{"formula": "SnAt2", "sg": "P63mc", "case": "two-dimensional structure, 1 layer", "xc": "TASK", "E_vac − E_VBM [eV]": 5.58}
{"formula": "CuC4N2H4Cl2", "case": "neutral chlorine monovacancy (V_Cl) in a sheet, 26-atom cell", "xc": "HSE12", "remark": "doubtful", "theoretical max. energy gap near E_F [eV]": 1.479}